We ran r2SCAN on YFe2GeP [I4mm] (+1.2% uniaxial strain along [110]) and found that its mean transverse strain is -0.294 %.
When YIn4 [P2_1/m] is calculated with rev-vdW-DF2, the calculated band gap is 0.00 eV.
We ran r2SCAN+D3(BJ) on ordered Mo0.5W0.5S1.75Te0.25 [P3m1] (uniaxially strained by +1.6% along [11-20], zero transverse strain) (remark: doubtful: the gap is so narrow that the bands may be inverted) and found that its mean electron mass is 0.42 m_e.
We ran HSE06 on chalcopyrite MgGeP2 and found that its calculated band gap is 2.13 eV. Experimentally, MgGeP2 (sphalerite, F-43m) has a band gap of 2.0 eV.
We ran r2SCAN on AcLaTl2Te3Se [Pm] and found that its calculated band gap is 1.60 eV.
We ran PBEsol+SOC on YCo3Ni2 [P6/mmm] (ferromagnetic alignment) and found that its net moment is 0.77 μB/atom.
We ran LDA on Y2Ag2Al3 [C2/m] and found that its density of states within about 0.2 eV of the Fermi level is 0.505 states/eV per atom.
We ran PET-OMAD-S (machine-learned potential) on LiSc2CSn [P4/mmm] and found that its energy of formation is -0.51 eV/atom.